Simulation summary

gaseous Mo(C2H5)Cp(CO)3
functional: ωB97X-D3(BJ)
dipole moment: 3.50 D

gaseous Ta(C2H6NO)(NMe2)4 (C2H6NO has SMILES CN(C)[O-]), from the crystal with space group Pca21, 8 formula units per primitive cell
functional: rev-vdW-DF2
dipole moment: 2.33 D
average Ta–O bond length: 2.018 angstrom
average Ta–N bond length: 2.100 angstrom

gaseous triplet CuH(acac)Cl, acac: acetylacetonate
functional: ωB97X-D3(BJ)
remark: a species has a lower, rearranged form; a species is a high-lying triplet, not what would really form
dipole moment: 6.84 D

gaseous Ru(cyclo[CHCHCHCHN])(NHSi(NH2)3)
functional: ωB97X-D3(BJ)
dipole moment: 2.78 D